Computed values

| Compound | Symmetry | Method | E_form [eV atom⁻¹] | experiment |
|---|---|---|---|---|
| C15 ZrFe2 | Fd-3m | DFT (r2SCAN) | -0.20 | formation enthalpy = -75 kJ/mol |